crystal	symmetry	functional	avg. Bader vol. (Sr) [Å³]	avg. Bader vol. (Pt) [Å³]	avg. Bader vol. (In) [Å³]
SrPt2In5	Immm	DFT (r2SCAN)	21.0	27.5	22.6